DFT results

LDA gives Ni₂AuZn (space group P4/mmm, no. 123) (pressurized to 2.5 GPa) a density of states within about 0.2 eV of the Fermi level of 1.006 states/eV per atom, a mean Fermi velocity of 2.678 10⁵ m/s, a spin polarisation near the Fermi level of -25.98 % and a largest spin moment on one atom of 0.184 μB.
WC gives ScNiZnAl (space group F4̄3m, no. 216) a density of states within about 0.2 eV of the Fermi level of 0.490 states/eV per atom and a mean Fermi velocity of 4.340 10⁵ m/s.